{"formula": "AsCrO₆V", "sg": "No. 102", "case": "at 600 K", "xc": "r²SCAN+U", "percentage ratio of third-order to harmonic forces under classical thermal sampling": 17, "percentage of the inverse lifetime of heat-carrying phonons due to four-phonon collisions": 6, "tunnelling contribution as a percentage of thermal conductivity": 8}
{"formula": "Cr₅NiS₈", "sg": "No. 10", "xc": "r²SCAN", "root-mean-square displacement of Ni along one axis at 0 K [angstrom]": 0.048, "root-mean-square displacement of Cr along one axis at 0 K [angstrom]": 0.042, "root-mean-square displacement of S along one axis at 0 K [angstrom]": 0.048}
{"formula": "Cu₂NiO₄", "sg": "No. 15", "case": "at 600 K", "xc": "r²SCAN+U", "median phonon MFP for thermal transport [nm]": 18, "median vg (heat carriers) [km s⁻¹]": 3.6, "median lifetime of heat-carrying phonons [ps]": 4.1}
{"formula": "AgBrH₃N", "sg": "No. 11", "xc": "r²SCAN+rVV10", "remark": "without LO-TO splitting", "ω_max(Γ) [cm-1]": 3488}